DFT results

| formula | symmetry | system | functional | remark | ΔEf [eV/atom] |
|---|---|---|---|---|---|
| monoclinic BiSb₃Te₆ | Pm, #6 | ultrathin sheet, 1 layer | PBEsol+D3 | doubtful: it includes the strain energy of another functional's geometry | -0.05 |